Calculated properties

orthorhombic Al6W5Ru (Immm) | PET-OMat-S (machine-learned potential) | bulk modulus 180 GPa
Cu2SiSe2Te (Imm2) | PET-OMat-S (machine-learned potential) | bulk modulus 59 GPa
Nb2IrGa3 (R-3m) | PBEsol+DMFT | largest paramagnetic-state d-shell local moment at long times 0.131 μB | maximum equal-time d-shell moment 1.744 μB | quasiparticle mass enhancement 1.091
monoclinic Ag2Te2S (C2/m), +3% uniaxial strain along [010] | PBEsol | average DOS within approximately ±0.2 eV of the Fermi level 0.440 states/eV per atom | E_strain 1.499 meV atom⁻¹ | tension-positive uniaxial stress 0.631 GPa
orthorhombic In6TaVO8 (Pmm2), +1.6% biaxial strain in the (001) plane, other dimensions held | r2SCAN | E_strain 2.148 meV atom⁻¹ | average of the two in-plane principal stresses (tension taken as positive) 1.375 GPa
triclinic Cu2InAlS2TeSe (P1) | r²SCAN-L (remark: doubtful: it includes the strain energy of another functional's geometry) | E_form -0.61 eV per atom
rhombohedral BaAl2HfO6 (R-3) | revTPSS | 50th-percentile optical transition energy 10.32 eV
tetragonal In2GaPBi2 (I-4m2) | LDA | min. optical phonon freq. at Γ (imag. as negative) 27.09 cm-1
CrCo4Ga3 (P4/mmm) | PET-OMat-S (machine-learned potential) | modulus of rigidity (Hill average) 75.48 GPa | Hill Young's modulus E_H 198.3 GPa | C11 235.9 GPa | C12 153.4 GPa | C13 145.8 GPa | C33 232.1 GPa
rhombohedral gallium(II) sulfide (R-3m), -2% biaxial strain in the (10-10) plane | rev-vdW-DF2 | directionally averaged hole effective mass (harmonic mean) 0.341 m_e | E_strain 4.920 meV atom⁻¹ | average of the two in-plane principal stresses (tension taken as positive) -1.715 GPa
tetragonal HgMnSeTe (P-4m2) | WC (remark: not the ground state; doubtful: it includes the strain energy of another functional's geometry) | E_form -0.09 eV per atom
hexagonal strontium oxide (P63/mmc) | LDA | conduction-band effective mass 0.69 m_e [experiment: SrO (Fm-3m): electron mass = 0.77 m_e (polaron, Hall mobility)]
zincblende aluminum arsenide | HSE06@PBE | calculated minimum direct band gap 2.773 eV [experiment: smallest direct gap = 3.13 eV (Gamma-Gamma)]
beta-NiMn | HSE06 | calculated bandgap energy 0.00 eV [experiment: NiMn (L1_0, P4/mmm): band gap = 0 eV (a metal, no gap)]
cubic Na3SF (Pm-3m) | PBEsol | 50th-percentile optical transition energy 6.296 eV
monoclinic Cs4PtO4 (C2/m) | SevenNet-0 (machine-learned potential) | modulus of rigidity (Hill average) 11.77 GPa | Hill Young's modulus E_H 30.54 GPa | ν_VRH 0.297 | aggregate compressional wave velocity V_P 2.704 km s⁻¹ | transverse sound velocity v_t of the polycrystalline aggregate 1.453 km s⁻¹ | θ_D from the mean sound velocity 162.7 K
orthorhombic perovskite strontium zirconate (Pnma) | HSE06 | d_max from Sr to its first coordination shell 2.899 angstrom
Sn4Ga2S (C2/m) | PET-OMat-S (machine-learned potential) | bulk modulus 39 GPa
tetragonal ScHfGa (P4/nmm) | vdW-DF-C09 | calculated bandgap energy 0.00 eV
CoOF (P41212) | HSEsol (remark: not the ground state) | maximum atom-resolved spin moment 1.805 μB
CdZnO2 (I-42d) | PBEsol | calculated bandgap energy 0.00 eV
monoclinic barium ruthenate (P21/m) | rSCAN | calculated minimum direct band gap 0.758 eV
tetragonal RuFe2AlC (P4/mmm), spins parallel | WC | average DOS within approximately ±0.4 eV of the Fermi level 0.925 states/eV per atom | spin polarization ratio near the Fermi energy -35.59 % | maximum atom-resolved spin moment 0.850 μB
Ga7P3As3Sb (Imm2) | GFN1-xTB (tight binding) | cell volume per atom 24.0 Å^3/atom